Computed values

1. HBr adsorbed on amorphous SiO2 with 4.1 OH per nm², coverage 0.69 per nm², intact: ωB97M-V//r²SCAN+rVV10 (remark: the same calculation in r2SCAN+rVV10 missed its lab check; one small patch, and a learned potential made the glass; the surface is metastable, as it has a lower form) E_slab+ads − E_slab − E_ads,free -0.35 eV
2. SiMe3(NHSiMe3) adsorbed on a free monolayer of MoS2, molecular adsorbate, areal density 0.72 nm⁻²: r²SCAN+rVV10 (remark: not checked against measurements) E_slab+ads − E_slab − E_ads,free -0.52 eV
3. SiH2(NHtBu)2 adsorbed on bare monoclinic HfO2(-111), molecular adsorbate, areal density 0.76 nm⁻²: rev-vdW-DF2//r²SCAN+rVV10 (remark: not checked against measurements; at best metastable, as a reacted form is lower in r2SCAN+rVV10) E_slab+ads − E_slab − E_ads,free -2.01 eV
4. H2O on the Si-terminated tetragonal MoSi2(112) surface at an initial O coverage of 14.5 atoms/nm², supercell area of 1.24 nm²: RPBE//rev-vdW-DF2 (remark: the same calculation in rev-vdW-DF2 missed its lab check on clean surfaces; the surface itself rearranges; the layer has a lower arrangement that the search missed; may include a further rebuilding of the surface) chemisorption or physisorption energy (negative if bound) -0.66 eV, weakening of adsorption relative to the clean surface (positive if weaker) -0.52 eV
5. CF2 adsorbate on Si(111) with a complete Si–H termination layer, molecular adsorbate, areal density 0.87 nm⁻²: rev-vdW-DF2//r²SCAN+rVV10 (remark: not checked against measurements; at best metastable, as a reacted form is lower in r2SCAN+rVV10) E_slab+ads − E_slab − E_ads,free -0.11 eV
6. atomic N adsorbed on bare cubic TaN(100), distorted, coverage 0.65 per nm²: vdW-DF2 (remark: the same calculation in r2SCAN+rVV10 missed its lab check; may be bound too weakly, as the slab may not have reached its lower form; may include a relaxation of the slab itself; the thin slab distorts; the surface is metastable, as it has a lower form; a bond of the surface opens) E_slab+ads − E_slab − E_ads,free -5.35 eV, E_ads (vs. ½ N2) -0.23 eV
7. CF3COOH adsorbed on amorphous Si3N4 with 4.3 NH2 and 4.3 NH per nm², coverage 0.86 per nm², intact: HSE06-D3//r²SCAN+rVV10 (remark: not checked against measurements; one small patch, and a learned potential made the glass; the surface is metastable, as it has a lower form; at best metastable, as a reacted form is lower in r2SCAN+rVV10) E_slab+ads − E_slab − E_ads,free -1.00 eV
8. ZnI2/Mo(110): rev-vdW-DF2 (remark: this method missed its lab check; a bond is so stretched that an adsorbate may be little more than its pieces; some starts fell apart, so it may be short-lived) chemisorption or physisorption energy (negative if bound) -3.74 eV, reaction energy of formation from solid zinc, gaseous HI and gaseous H2 -5.03 eV
9. InMe3 adsorbed on bare bixbyite Y2O3(111), molecular adsorbate, areal density 0.52 nm⁻²: RPBE-D3//r²SCAN+rVV10 (remark: not checked against measurements) E_slab+ads − E_slab − E_ads,free -1.64 eV
10. Ru(CO)4 on Ru(0001) with 9.8 preadsorbed H atoms per nm², supercell area of 1.02 nm²: rev-vdW-DF2 (remark: this method missed its lab check on clean surfaces; it may split as it lands) chemisorption or physisorption energy (negative if bound) -3.44 eV
11. AlMe2Cl adsorbed on fluorinated monoclinic ZrO2(-111), with 18.0 F per nm², molecular adsorbate, areal density 0.75 nm⁻²: RPA@PBEsol//r²SCAN+rVV10 (remark: not checked against measurements; counts from the monomer, though the vapour can be largely dimers; the surface is metastable, as it has a lower form; at best metastable, as a reacted form is lower in r2SCAN+rVV10; a bond of the surface opens) E_slab+ads − E_slab − E_ads,free -1.30 eV
12. trisilylamine adsorbed on hydroxylated wurtzite ZnO(10-10), with 3.0 terminal OH, 3.0 bridging OH and 3.0 H2O per nm², molecular adsorbate, areal density 0.75 nm⁻²: r²SCAN+rVV10 (remark: not checked against measurements; at best metastable, as a reacted form is lower in r2SCAN+rVV10) E_slab+ads − E_slab − E_ads,free -0.62 eV
13. AlHMe2 adsorbed on bare Ge(100), with buckled dimers (p(2×2)), coverage 0.78 per nm², intact: RPBE-D3//r²SCAN+rVV10 (remark: the same calculation in r2SCAN+rVV10 missed its lab check; counts from the monomer, though the vapour can be largely dimers; at best metastable, as a reacted form is lower in r2SCAN+rVV10) E_slab+ads − E_slab − E_ads,free -0.67 eV
14. CO on Mo/N-terminated β-Mo2N(001): rev-vdW-DF2 (remark: this method missed its lab check) chemisorption or physisorption energy (negative if bound) -2.04 eV, formation energy taking CH4(g), H2O(g) and H2(g) as reference states 0.72 eV
15. CdMe2 adsorbed on hydroxylated α-Al2O3(0001), with 15.3 bridging OH per nm², molecular adsorbate, areal density 0.73 nm⁻²: rev-vdW-DF2//r²SCAN+rVV10 (remark: not checked against measurements) E_slab+ads − E_slab − E_ads,free -0.56 eV
16. Al(C2H5)2Cl* on Al-terminated Al3Ti(110): optB88-vdW//rev-vdW-DF2 (remark: the same calculation in rev-vdW-DF2 missed its lab check; some starts fell apart, so it may be short-lived) chemisorption or physisorption energy (negative if bound) -1.29 eV, formation energy w.r.t. Al(s) + CH4(g) + HCl(g) + H2(g) 0.21 eV
17. Si2H6 adsorbed on a bare amorphous InGaZnO4 slab, molecular adsorbate, areal density 0.86 nm⁻²: HSE06-D3//r²SCAN+rVV10 (remark: not checked against measurements; one small patch, and a learned potential made the glass; at best metastable, as a reacted form is lower in r2SCAN+rVV10) E_slab+ads − E_slab − E_ads,free -1.01 eV
18. MeCpH adsorbed on Ir(211), MeCpH: 1-methylcyclopentadiene: RPBE//rev-vdW-DF2 (remark: the same calculation in rev-vdW-DF2 missed its lab check) chemisorption or physisorption energy (negative if bound) -1.94 eV, formation energy referenced to gas-phase CH4 and H2 5.19 eV
19. Hf(NMe2)4 adsorbed on bare anatase TiO2(101), molecular adsorbate, areal density 0.52 nm⁻²: HSE06-D3//r²SCAN+rVV10 (remark: not checked against measurements; partly dissociated, with a bond stretched by over 18%) E_slab+ads − E_slab − E_ads,free -3.81 eV
20. WF6 adsorbed on a free sheet of graphene, coverage 0.77 per nm², intact: r²SCAN+rVV10 (remark: not checked against measurements) E_slab+ads − E_slab − E_ads,free -0.34 eV
21. CO on Al-terminated theta-phase CuAl2(001) with a preadsorbed oxygen density of 10.9 × 10¹⁴ atoms/cm², supercell area of 1.46 nm²: rev-vdW-DF2 (remark: this method missed its lab check on clean surfaces; the surface itself rearranges; the layer rearranges into a higher form than its reference, and a lower one may exist; an adsorbed state may be short-lived; the layer has a lower arrangement that the search missed; may include a further rebuilding of the surface) chemisorption or physisorption energy (negative if bound) -1.14 eV, weakening of adsorption relative to the clean surface (positive if weaker) -0.32 eV
22. BCl3 adsorbed on the clean Ti(0001) surface, molecular adsorbate, areal density 0.84 nm⁻²: rev-vdW-DF2 (remark: the same calculation in r2SCAN+rVV10 missed its lab check; the program warned about an electronic state; at best metastable, as a reacted form is lower in r2SCAN+rVV10) E_slab+ads − E_slab − E_ads,free -2.76 eV
23. aniline adsorbed on bare β-Ga2O3(010), molecular adsorbate, areal density 0.73 nm⁻²: r²SCAN+rVV10 (remark: the surface is metastable, as it has a lower form) E_slab+ads − E_slab − E_ads,free -2.31 eV
24. SiI3OCH3* on Si-terminated TaSi2(10-12): rev-vdW-DF2 (remark: this method missed its lab check) chemisorption or physisorption energy (negative if bound) -0.70 eV, formation energy with gas-phase CH4, H2O, SiH4, HI and H2 molecules as reference -2.47 eV
25. PF3 adsorbed on RhSi(011) (MnP type, b < a < c setting) with Si termination: rev-vdW-DF2 (remark: this method missed its lab check) chemisorption or physisorption energy (negative if bound) -1.17 eV, formation energy taking HF(g), PH3(g) and H2(g) as reference states -2.58 eV
26. AlCpCl2 adsorbed on Al/Ir-terminated IrAl(110): optB88-vdW//rev-vdW-DF2 (remark: the same calculation in rev-vdW-DF2 missed its lab check) chemisorption or physisorption energy (negative if bound) -2.91 eV, formation energy w.r.t. Al(s) + CH4(g) + HCl(g) + H2(g) 0.51 eV
27. SiHCl3/NiAl(110), clean surface, molecular adsorbate, areal density 1.08 nm⁻²: r²SCAN+rVV10 (remark: this method missed its lab check; at best metastable, as a reacted form is lower in r2SCAN+rVV10) E_slab+ads − E_slab − E_ads,free -0.35 eV
28. SiH2Br2* on Si-terminated NbSi2(10-12): optB88-vdW//rev-vdW-DF2 (remark: the same calculation in rev-vdW-DF2 missed its lab check; some starts fell apart, so it may be short-lived) chemisorption or physisorption energy (negative if bound) -0.90 eV, formation energy taking HBr(g), SiH4(g) and H2(g) as reference states -2.47 eV
29. SiH3N(C(CH3)(NCH3))(CH3) adsorbed on Ru/Si-terminated CsCl-type RuSi(110): optB88-vdW//rev-vdW-DF2 (remark: the same calculation in rev-vdW-DF2 missed its lab check; some starts fell apart, so it may be short-lived) chemisorption or physisorption energy (negative if bound) -2.21 eV, formation energy with CH4(g), NH3(g), SiH4(g) and H2(g) as reference species 1.96 eV
30. TiCl4 adsorbed on the clean Al(111) surface, molecular adsorbate, areal density 0.91 nm⁻²: vdW-DF2 (remark: the same calculation in r2SCAN+rVV10 missed its lab check) E_slab+ads − E_slab − E_ads,free -0.75 eV
31. H2O adsorbed on the clean Ag(111) surface, molecular adsorbate, areal density 0.87 nm⁻²: r²SCAN+rVV10 (remark: this method missed its lab check) E_slab+ads − E_slab − E_ads,free -0.35 eV
32. BuNH2 adsorbed on TiN(111), with a full layer of O in the places of the next N, molecular adsorbate, areal density 1.08 nm⁻²: rev-vdW-DF2 (remark: not checked against measurements; an idealized termination; a bond of the surface opens) E_slab+ads − E_slab − E_ads,free -1.02 eV